DFT results

Cd₂Os(CN)₆ (cadmium hexacyanoosmate(II)) (P3̄1m) / DFT (r2SCAN) / Vzz(Os): -7.23 ×10²¹ V/m² / quadrupole asymmetry parameter for osmium: 0.00 / absolute value of eQV_zz/h at the osmium nucleus: 150 MHz / highest Os NQR frequency: 75.1 MHz
Sr₈AgZn₂ (Cm) / DFT (r2SCAN) / Vzz(Ag): -4.64 ×10²¹ V/m² / quadrupole asymmetry parameter for silver: 0.84 / Vzz(Zn): -1.91 ×10²¹ V/m² / quadrupole asymmetry parameter for zinc: 0.15 / absolute value of eQV_zz/h at the zinc nucleus: 5.64 MHz / highest Zn NQR frequency: 1.68 MHz
C15 YbPt₂ / DFT (r2SCAN) / Vzz(Pt): -23.5 ×10²¹ V/m² / quadrupole asymmetry parameter for platinum: 0.00
Ca₂IrSi (R3m) / r2SCAN+rVV10 / Vzz(Ir): 17.3 ×10²¹ V/m² / quadrupole asymmetry parameter for iridium: 0.00 / absolute value of eQV_zz/h at the iridium nucleus: 342 MHz / highest Ir NQR frequency: 171 MHz
K₄Au₂SbAs (Amm2) / r2SCAN+rVV10 / Vzz(Au): -49.4 ×10²¹ V/m² / quadrupole asymmetry parameter for gold: 0.10 / absolute value of eQV_zz/h at the gold nucleus: 653 MHz / highest Au NQR frequency: 327 MHz
Sc₈PtZn₂ (C2/m) / DFT (r2SCAN) / Vzz(Pt): -14.6 ×10²¹ V/m² / quadrupole asymmetry parameter for platinum: 0.16
Cs3Hg2Br7 (Cmmm) / r2SCAN+rVV10 / Vzz(Hg): -7.08 ×10²¹ V/m² / quadrupole asymmetry parameter for mercury: 0.86 / absolute value of eQV_zz/h at the mercury nucleus: 66.3 MHz / highest Hg NQR frequency: 37.0 MHz
BaAu(HF₂)F₄ (P1̄) / DFT (r2SCAN) / Vzz(Au): -18.1 ×10²¹ V/m² / quadrupole asymmetry parameter for gold: 0.52
La₂Ir (Pnma) / DFT (r2SCAN) / Vzz(Ir): 42.2 ×10²¹ V/m² / quadrupole asymmetry parameter for iridium: 0.56 / absolute value of eQV_zz/h at the iridium nucleus: 833 MHz / highest Ir NQR frequency: 438 MHz
CaYAuIn (P4mm) / DFT (r2SCAN) / Vzz(Au): 3.85 ×10²¹ V/m² / quadrupole asymmetry parameter for gold: 0.00 / absolute value of eQV_zz/h at the gold nucleus: 50.9 MHz / highest Au NQR frequency: 25.4 MHz
La₂ZrTiIr₂ (Ibam) / DFT (r2SCAN) / Vzz(Ir): 11.6 ×10²¹ V/m² / quadrupole asymmetry parameter for iridium: 0.69 / absolute value of eQV_zz/h at the iridium nucleus: 229 MHz / highest Ir NQR frequency: 123 MHz
CaLa₂Y₂ (R3̄m) / DFT (r2SCAN) / Vzz(Ca): -0.42 ×10²¹ V/m² / quadrupole asymmetry parameter for calcium: 0.00 / absolute value of eQV_zz/h at the calcium nucleus: 0.411 MHz / highest Ca NQR frequency: 0.088 MHz / Vzz(La): -4.32 ×10²¹ V/m² / quadrupole asymmetry parameter for lanthanum: 0.00
Sc₈PdAu₂ (C2/m) / DFT (r2SCAN) / Vzz(Au): -18.6 ×10²¹ V/m² / quadrupole asymmetry parameter for gold: 0.33
Sc₂PtZn₁₆ (R3m) / DFT (r2SCAN) / Vzz(Pt): -4.18 ×10²¹ V/m² / quadrupole asymmetry parameter for platinum: 0.00
Ta₃Nb₂Au (P4/mmm) / DFT (r2SCAN) / Vzz(Au): -17.2 ×10²¹ V/m² / quadrupole asymmetry parameter for gold: 0.00
Sc₄PtCu₂Ag (R3̄m) / DFT (r2SCAN) / Vzz(Pt): 4.14 ×10²¹ V/m² / quadrupole asymmetry parameter for platinum: 0.00
VNiRuIr (Pmmm) / DFT (r2SCAN) / Vzz(Ir): 12.3 ×10²¹ V/m² / quadrupole asymmetry parameter for iridium: 0.18 / absolute value of eQV_zz/h at the iridium nucleus: 242 MHz / highest Ir NQR frequency: 121 MHz
Ca₂IrSn₈ (P4/mmm) / DFT (r2SCAN) / Vzz(Ir): 5.13 ×10²¹ V/m² / quadrupole asymmetry parameter for iridium: 0.00
Mg₂PtGe (P2₁/m) / DFT (r2SCAN) / Vzz(Pt): 14.1 ×10²¹ V/m² / quadrupole asymmetry parameter for platinum: 0.10
LaIrAs (P6₃/mmc) / DFT (r2SCAN) / Vzz(Ir): 29.0 ×10²¹ V/m² / quadrupole asymmetry parameter for iridium: 0.00
Ca₂HgF₆ (Immm) / DFT (r2SCAN) / Vzz(Hg): 0.97 ×10²¹ V/m² / quadrupole asymmetry parameter for mercury: 0.47
Zr₄RhPt (Cmmm) / DFT (r2SCAN) / Vzz(Pt): -15.8 ×10²¹ V/m² / quadrupole asymmetry parameter for platinum: 0.05
Zr₃Co₈Ir (R3m) / DFT (r2SCAN) / Vzz(Ir): -1.73 ×10²¹ V/m² / quadrupole asymmetry parameter for iridium: 0.00 / absolute value of eQV_zz/h at the iridium nucleus: 34.1 MHz / highest Ir NQR frequency: 17.1 MHz
Ba₄AgGa (P4/mmm) / r2SCAN+rVV10 / Vzz(Ag): 2.14 ×10²¹ V/m² / Vzz(Ga): -1.48 ×10²¹ V/m² / absolute value of eQV_zz/h at the gallium nucleus: 6.10 MHz / highest Ga NQR frequency: 3.05 MHz
Y₂IrGe₆ (Cmce) / DFT (r2SCAN) / Vzz(Ir): -11.7 ×10²¹ V/m² / quadrupole asymmetry parameter for iridium: 0.46 / absolute value of eQV_zz/h at the iridium nucleus: 231 MHz / highest Ir NQR frequency: 119 MHz
SrIrIn6 (Pmma) / DFT (r2SCAN) / Vzz(Ir): -5.19 ×10²¹ V/m² / quadrupole asymmetry parameter for iridium: 0.69
PdPtGe₄ (Pnc2) / DFT (r2SCAN) / Vzz(Pt): -12.2 ×10²¹ V/m² / quadrupole asymmetry parameter for platinum: 0.81
PtCu₆Au₃ (P2₁/m) / DFT (r2SCAN) / Vzz(Pt): -1.88 ×10²¹ V/m² / quadrupole asymmetry parameter for platinum: 0.71
Rb3NaIrO6 (R-3c) / DFT (r2SCAN) / Vzz(Ir): -34.2 ×10²¹ V/m² / quadrupole asymmetry parameter for iridium: 0.01 / absolute value of eQV_zz/h at the iridium nucleus: 674 MHz / highest Ir NQR frequency: 337 MHz
Sr₂PtGe₃ (Pmm2) / DFT (r2SCAN) / Vzz(Pt): 21.2 ×10²¹ V/m² / quadrupole asymmetry parameter for platinum: 0.32
BaIr₄B₄ (P4₂/n) / DFT (r2SCAN) / Vzz(Ir): -11.2 ×10²¹ V/m² / quadrupole asymmetry parameter for iridium: 0.29
Ce3Pt3Bi4 (I-43d) / r2SCAN+rVV10 / Vzz(Pt): -4.42 ×10²¹ V/m² / quadrupole asymmetry parameter for platinum: 0.33